Computed values

1. gaseous B(NH2)(NHtBu)2⁺, doublet, cation of: aminobis(tert-butylamino)borane: ωB97X-D3(BJ) shortest B–N bond length (central atom to ligand) 1.400 angstrom, longest B–N distance from the central atom to a ligand 1.467 angstrom, smallest N–B–N bond angle 109 °, largest nitrogen–boron–nitrogen bond angle 126 °